We ran DFT (r2SCAN) on BiReO<sub>4</sub>(TeO<sub>3</sub>) (Pmn2<sub>1</sub>, #31) and found that its energy of formation is -1.4 eV per atom.
We ran the filling of voids (a learned potential's choice of filling) on KFe<sub>4</sub>Pa<sub>3</sub>O<sub>12</sub> (Amm2, #38) (element: K) and found that its K atoms taken up per formula unit is 1.
When BaGdMo<sub>2</sub>O<sub>6</sub> (P-1, #2) is calculated with r²SCAN+U, the volume is 13 Å³ per atom.
When MgAu<sub>2</sub>Sn<sub>3</sub> (Pn-3m, #224) is calculated with DFT (r2SCAN), the volume is 24 Å³ per atom.